Simulation summary

At the a model fitted to full electron-phonon transport (PBEsol, on bands fitted to HSE06's, with spin-orbit coupling) level, 1T-stannic selenide in No. 164 (carriers: holes) shows a maximum p-type power factor of 15 μW/(cm K²).
According to a model fitted to full electron-phonon transport (PBEsol, on bands fitted to HSE06's, with spin-orbit coupling), cubic Sc4C3 in No. 220 has a maximum p-type power factor of 30 μW/(cm K²).